formula, symmetry, case, method, remark, result
potassium zinc fluoride K₃Zn₂F₇, I4/mmm, -, r2SCAN, -, lowest zone-centre optic mode frequency (negative when imaginary) 64.82 cm^-1; direction-averaged optical dielectric constant 2.165; mean long-wavelength refractive index 1.471; optical anisotropy Δn (ne − no) -0.007
SiC3O8, C2, -, r2SCAN, -, mean atomic volume 8.6 Å³/atom
TaNbPt8, P4/m, -, MS0, -, N(E) within ~0.4 eV of EF 0.973 states/eV per atom; formation energy referenced to the I4/m phases of TaPt₄ and NbPt₄ -0.360 meV atom⁻¹
Ti2CuGe, P4/mmm, -, optB88-vdW, -, calculated electronic band gap 0.00 eV
ordered AuSeBr₀.₅Cl₀.₅, P1, -, r2SCAN+D3(BJ), -, mass per unit volume 6.859 g/cm3; avg. NN distance rNN 2.382 Å; mean Cl NN distance 2.324 Å; mean Br NN distance 2.443 Å
strontium yttrium silver selenide SrYAgSe₃, Cmcm, -, PBEsol, -, E_form -1.53 eV per atom
intermetallic LaIr₂Zn₂, I4/mmm, -, PBEsol, -, mean atomic volume 18.1 Å³/atom
BaCa3Ge8, R32, -, PBEsol, without LO-TO splitting, highest optical phonon frequency at Γ 250 cm^-1
orthorhombic OsB₂, -, at 3 gigapascals, PBEsol, -, N(E) within ~0.2 eV of EF 0.205 states/eV per atom; Drude plasma energy ħω_p averaged over directions 4.602 eV; orientation-averaged ρλ product 15.03 10⁻¹⁶ Ω m²
Ni2AlSi2, P-3m1, -, HSE06, -, mean atomic volume 12.5 Å³/atom
WNbS2Te2, Cm, -, HSE06, -, N(E) within ~0.4 eV of EF 0.377 states/eV per atom
intermetallic La₂Ag₃Zn, Cm, -, vdW-DF2, doubtful, E_form -0.42 eV per atom